amorphous InGaZnO4 quenched at 3 K/ps, In atom (bonded to 6 O; 3.40 Å from the defect) at an O vacancy holding two H (charge +2; as one H on metal and a hydroxyl; the missing O was bonded to 3 Ga; nearest metals Ga at 1.6 Å, Ga at 2.1 Å, Ga at 2.7 Å, Ga at 2.9 Å and In at 3.4 Å) | LAK on r2SCAN geometries (remark: such values missed their lab check, which had only other elements; a learned potential made the glass; includes a lasting rearrangement of the glass) | quadrupole coupling constant C_Q of ¹¹⁵In: -162 MHz